First-principles data

triclinic C15H10ClNO [P-1]; r2SCAN+rVV10; 45 component of the elastic stiffness tensor in Voigt notation: 2.1 GPa; 46 component of the elastic stiffness tensor in Voigt notation: -0.9 GPa; 56 component of the elastic stiffness tensor in Voigt notation: -0.8 GPa
ZrRh3Al2 [P4/mmm]; DFT-r2SCAN; 11 component of the elastic stiffness tensor in Voigt notation: 341 GPa; 12 component of the elastic stiffness tensor in Voigt notation: 102 GPa; 13 component of the elastic stiffness tensor in Voigt notation: 147 GPa; 33 component of the elastic stiffness tensor in Voigt notation: 320 GPa; 44 component of the elastic stiffness tensor in Voigt notation: 85.3 GPa; 66 component of the elastic stiffness tensor in Voigt notation: 80.3 GPa
monoclinic FSSr [C2/m]; DFT-r2SCAN; 46 component of the elastic stiffness tensor in Voigt notation: -3.1 GPa
TaNi4Ga [C2/m]; DFT-r2SCAN; 46 component of the elastic stiffness tensor in Voigt notation: -29.1 GPa